Computed values

Within r²SCAN, crystalline AgTa on amorphous Al2O3 with 4.5 O/nm² between them (remark: a learned potential made the glass; this method failed its lab check) is found to have a Φm,eff of 4.267 eV.

a Co3Zr gate on a-Al2O3 was studied in r²SCAN (remark: a learned potential made the glass; this method failed a lab check: effective work function on HfO₂), where its Φm,eff equals 3.892 eV.

a crystalline IrNi gate on a-HfO2 was studied in r²SCAN (remark: a learned potential made the glass; this method failed its lab check), where its Φm,eff equals 4.877 eV.

a Ru3Fe gate on a-SiO2 was studied in r²SCAN (remark: a learned potential made the glass), where its Φm,eff equals 4.527 eV, its work function of the separated electrode equals 4.616 eV and its W_sep (unrelaxed) equals 1.004 J m-2.